Task: estimate the HSE result for a Sb atom occupying an Y lattice site in cubic yttria (charge -3, spin 1/2, on the Y site with 6 O at a mean 2.28 Å, about C2 symmetry, nucleus: O with 4 Y at 2.19 to 2.33 Å, 3.73 Å from the atom with the most spin, mean of 2 alike) (remark: this charge is never the stable one).
Answer: isotropic ¹⁷O hyperfine constant A_iso -15.5 MHz, anisotropic part b of the ¹⁷O hyperfine interaction (A∥ = a_iso + 2b) -4.02 MHz, e²qQ/h for ¹⁷O -0.56 MHz, asymmetry of the EFG tensor 0.41, spin-up minus spin-down electron count in the atom's Voronoi cell 0.048 electrons and s contribution to the site's PAW-sphere spin magnetisation 0.002 electrons

Task: estimate the result of a collision-limit estimate on r2SCAN-D4//PBE0-D3(BJ) for the gas-phase reaction Sr(NEt2)2 → Sr(NEt2) + NEt2 (remark: not checked against measurements).
Answer: upper limit of log10 k∞ (k∞ in s⁻¹) at 400 °C 0.0

Task: estimate the r²SCAN result for N replacing O near the interface of an amorphous HfO2 layer on amorphous InGa3Zn2O8 (at a depth of 2.3 Å in amorphous InGa3Zn2O8 from interface 1) (remark: one site in one model; the glass itself may hold the carrier; includes a wider rearrangement of the stack; the same calculation in HSE06 missed its lab check).
Answer: thermodynamic transition level ε(+1/0) relative to the valence band maximum of amorphous InGa3Zn2O8 1.21 eV and thermodynamic transition level ε(0/-1) relative to the valence band maximum of amorphous InGa3Zn2O8 1.56 eV

Q: What does r2SCAN+rVV10 give for α-PbO2-type TiO2 with 4 V for Ti and 1 Ti vacancy in 12 formula units (fully optimized lattice, most stable atomic arrangement found) (remark: this method missed its lab check; another form of the cell is lower in this method; these methods wrongly put other TiO2 phases below rutile; the α-PbO2-type cell's phonons weren't tested)?
A: The E − E_rutile is -19.4 meV per formula unit.

Q: What does GGA-PBEsol give for the band of the rock of CH3 bonded to Si (the highest in wavenumber of 3 such; 3 modes per cell) at the reacting site before the step O-SiMe3* + AlMe2(OiPr) → O-AlMe(OiPr)* + SiMe4 (earlier: SiMe3(NMe2) binds at O-H and loses NMe2 as HNMe2) on α-cristobalite SiO2(101) with 4.9 single silanols per nm² (1.6 nm² cell) (remark: such values missed their lab check in r2SCAN+rVV10)?
A: The intensity-weighted band center in the harmonic approximation is 831 cm⁻¹.

Task: estimate the RPBE//rev-vdW-DF2 result for dissociation of adsorbed HF into F* and H* on Ru(0001) at a F precoverage of 11.8 nm⁻² (lateral cell area: 1.02 nm²).
Answer: activation barrier for the back reaction starting from separately adsorbed products 0.69 eV and TS energy vs. gas-phase reactant 1.61 eV

Q: What does HISS give for missing O atom near the interface of amorphous HfO2 with amorphous Al2O3 (at a depth of 0.9 Å in amorphous Al2O3 from interface 1) (remark: one site in one model; shallow levels aren't counted; a lower structure may be missing)?
A: The lowest-formation-energy charge state with the Fermi level at the valence band edge of amorphous HfO2 is 2 e and the stable charge state at the CBM of amorphous HfO2 is 0.00 e.

Q: What does r2SCAN+rVV10 give for pyridine adsorbed on hydroxylated α-Al2O3(0001), with 5.1 terminal OH and 5.1 bridging OH per nm² (intact molecule, surface coverage 0.73 nm^-2) (remark: a bond of the surface opens)?
A: The slab deformation energy is 1.29 eV, the E(adsorbate in adsorbed geometry) − E(relaxed free adsorbate) is 0.05 eV, the interaction energy of adsorbate and substrate frozen in their adsorbed geometries is -2.77 eV and the nonlocal dispersion component of E_ads is -0.41 eV.

Task: estimate the RPBE//rev-vdW-DF2 result for the reaction O2* → 2 O* on Ir(211) precovered with 9.1 O per nm² (1.09 nm² cell) (remark: the layer has a lower arrangement that the search missed; the layer rearranges into a higher form than its reference, and a lower one may exist; the search may have missed a lower arrangement of the layer; any barrier to entering the layer is left out).
Answer: TS energy vs. gas-phase reactant 0.18 eV

Q: What does harmonic transition-state theory on RPBE//rev-vdW-DF2 give for the reaction Rh(C2H4)2(acac)* + O* → Rh(CH3C(O)CHC(CH2)O)(C2H4)2* + OH* on Rh(100) (acac: acetylacetonate)?
A: The log10(kf/s⁻¹) at 200 °C, per site at unit coverages is 2.4, the log10(kf/s⁻¹) at 300 °C, per site at unit coverages is 4.2, the log10(kf/s⁻¹) at 400 °C, per site at unit coverages is 5.4 and the log10 of the reverse rate coefficient in s⁻¹ per surface site at 300 °C, for unit coverages of the reacting species is -1.5.

Task: estimate the HSE result for a Mn atom occupying a Ga lattice site complexed with a Zn atom occupying a Ga lattice site in wurtzite gallium nitride (charge 0, spin 3/2, about Cs symmetry, nucleus: Ga with 4 N at 1.93 to 1.97 Å, 3.17 Å from the atom with the most spin, mean of 2 alike) (remark: the isotropic part lacks core polarization).
Answer: ⁶⁹Ga A-tensor eigenvalue of least magnitude 29.2 MHz, ⁶⁹Ga principal hyperfine coupling constant (second largest in magnitude) 29.3 MHz and ⁶⁹Ga A-tensor eigenvalue of largest magnitude 34.6 MHz

Task: estimate the rev-vdW-DF2//r2SCAN+rVV10 result for the reaction C5H5* + H* → CpH (ligand's removal by adsorbed hydrogen; following CpH → C5H5* + H*) on bare Pt(111) (1.07 nm² cell) (remark: not checked against measurements; its electronic state is in doubt).
Answer: activation energy 0.84 eV, energy barrier of the reverse surface reaction, from adsorbed products 0.77 eV and ΔE‡_overall, largest rise from any state to a subsequent one, desorption step included 2.28 eV

Q: What does PBEsol on HSE06 geometries give for an Ir atom occupying a Si lattice site in beta-silicon nitride (charge 0, spin 1/2, about Cs symmetry, nucleus: Si with 4 N at 1.71 to 1.72 Å, 3.14 Å from the atom with the most spin)?
A: The spin-up minus spin-down electron count in the atom's Voronoi cell is 0.008 electrons.

Q: What does r2SCAN ΔSCF give for an O atom (neighbours In at 2.16 Å (which has 5 O), In at 2.17 Å (5 O), In at 2.21 Å (5 O), In at 2.22 Å (6 O)) in amorphous In2O3 (defect-free, quenched sample 6) (remark: not checked against measurements; a learned potential made the glass)?
A: The ΔBE(O 1s) relative to the O mean in the defect-free film is 0.66 eV.

Task: estimate the r2SCAN with HSE06 band edges result for a Cr atom occupying an Y lattice site in rhombohedral yttrium oxyfluoride (remark: less sure for a partly filled d or f shell; the host's gap may be too narrow; this method missed its lab check).
Answer: double donor level (+/2+) above Ev 1.48 eV, double donor level (+/2+) below Ec 5.16 eV, donor level (0/+) above Ev 3.09 eV, donor level (0/+) below Ec 3.55 eV, acceptor level (-/0) above Ev 3.94 eV and acceptor level (-/0) below Ec 2.70 eV

Task: estimate the r2SCAN-D4/SMD//B3LYP-D4 result for the aqueous cleavage of the Si-N bond of Si(NH2)2(OH)-NHSiH3 (a cluster model of silicon nitride) by HF (2 further explicit waters, etchant at 1 mol/L, associative path) (remark: this method missed its lab check; probably overstates the barrier, as another protonated group would leave first; a deeper minimum may come first, from which it would be higher; ωB97M-V's Si-N barriers are far below those from measured etch rates).
Answer: ΔG‡ at 25 °C (maximum rise in G from the reactants or any prior minimum) 43.5 kJ mol⁻¹ and base-10 logarithm of the per-bond Eyring rate in s⁻¹ at 25 °C and an etchant concentration of 1 mol L⁻¹ 5.2

Q: What does HISS give for a threefold-coordinated Ga atom with one dangling bond and three N neighbours, near the interface between Si3N4 and the polar faces of Al0.25Ga0.75N (0.6 Å into the Al0.25Ga0.75N from interface 1, the metal face, (0001), of Al0.25Ga0.75N against Si3N4, total charge 0, reaction: Ga-H → bare Ga + H on a nearby anion) (remark: one path at one site in one model; the products have a lower arrangement; not checked against measurements)?
A: The ΔE_rxn is 1.87 eV.

Task: estimate the PBE0-D3(BJ)/SMD//B3LYP-D4 result for the aqueous cleavage of the Si-B bond of SiF3-BH3⁻ (a cluster model of boron-doped silicon) by F⁻ (3 further explicit waters, etchant at 1 mol/L, associative path) (remark: this method missed its lab check; the change with temperature is unreliable; continuum solvation is poor at so high a charge).
Answer: base-10 logarithm of the per-bond Eyring rate in s⁻¹ at 80 °C and an etchant concentration of 1 mol L⁻¹ -8.8

Task: estimate the LAK on r2SCAN geometries result for an O atom (bonded to 4 Zn; 3.79 Å from the defect) at an O vacancy (charge +2; the missing O was bonded to 1 Ga and 3 Zn; nearest metals Zn at 2.0 Å, Zn at 2.4 Å, Zn at 2.6 Å, Ga at 2.6 Å and Zn at 3.0 Å) in amorphous gallium-zinc oxide (1:5 Ga:Zn) (remark: such values missed their lab check; a learned potential made the glass).
Answer: ¹⁷O quadrupole coupling constant (C_Q) 1.41 MHz

Q: What does PBEsol on HSE06 geometries give for a C atom occupying an O lattice site complexed with a Mg atom occupying a Hf lattice site in ordered Hf0.5Zr0.5O2 (Pc) (polar orthorhombic polymorph, (001) planes occupied alternately by hafnium and zirconium, net charge +1, electron spin 1/2, at the oxygen position averaging 2.11 Å from 2 Hf and 1 Zr, symmetry close to C1) (remark: this charge is never the stable one)?
A: The total spin population on the C atoms is 0.49 electrons, the total spin population on the Hf atoms is 0.08 electrons, the total spin population on the Mg atoms is 0.02 electrons, the total spin population on the O atoms is 0.33 electrons and the total spin population on the Zr atoms is 0.09 electrons.

Q: What does PBEsol + non-self-consistent spin-orbit coupling on rescaled r2SCAN geometries give for a free-standing [110] NW (diameter 1.27 nm) of cubic TaC (tantalum carbide) (Fm-3m) (36 atoms per unit cell, composition Ta18C18, T = 300 K, transport along the wire axis) (remark: not checked against measurements; functionals differ widely on its moments; its moments gain little, and may vanish with more k-points)?
A: The ballistic Landauer conductance at μ − EF = -0.2 eV is 7.57 G₀, the ballistic Landauer conductance at μ − EF = -0.1 eV is 7.62 G₀, the ballistic Landauer conductance at μ − EF = +0.1 eV is 6.10 G₀ and the ballistic Landauer conductance at μ − EF = +0.2 eV is 6.23 G₀.

Q: What does r2SCAN+rVV10 give for a 4-atom Pt cluster on bare wurtzite ZnO(10-10) (lowest form found, unreacted with the surface) (remark: this method missed its lab check; the intact adatom is only metastable; rests on an intact structure that is metastable against reacting with the surface)?
A: The energy per atom to break the cluster up completely into isolated adatoms on the surface is 1.24 eV and the adatom detachment energy (one atom, final state an isolated adatom) is 1.73 eV.

Q: What does PBEsol ΔSCF on r2SCAN+rVV10 geometries give for a Ti atom (in I3Ti; bonded to 3 I, and to 2 O of the surface) of the adsorbed product of the step O-H* + TiI4 → O-TiI3* + HI on hydroxylated anatase TiO2(001), with 4.7 terminal OH per nm² (coverage 0.78 per nm²) (remark: not checked against measurements; the real surface's full reconstruction is left out; the product may have lower forms; less sure for a transition metal in a compound)?
A: The core-level Ti 2p3/2 binding-energy shift (relative to Ti bonded to 4 I in gaseous titanium tetraiodide) is -0.82 eV.

Q: What does r²SCAN give for an O atom (bonded to 1 Ga and 3 Zn; 2.88 Å from the defect) at an O vacancy (charge +2; the missing O was bonded to 1 Ga and 3 Zn; nearest metals Zn at 2.5 Å, Zn at 2.7 Å, Zn at 2.8 Å, Zn at 2.9 Å and Ga at 3.0 Å) in amorphous gallium-zinc oxide (1:2 Ga:Zn) (remark: not checked against measurements; a learned potential made the glass; includes a lasting rearrangement of the glass; without the cell's charged background, about 0.2 eV higher per unit of positive charge; with the core hole its sign may differ)?
A: The initial-state ΔBE(O 1s) vs. the O mean in the defect-free film is -0.05 eV and the initial-state chemical shift of the O 1s XPS binding energy from the same atom's defect-free value is -0.22 eV.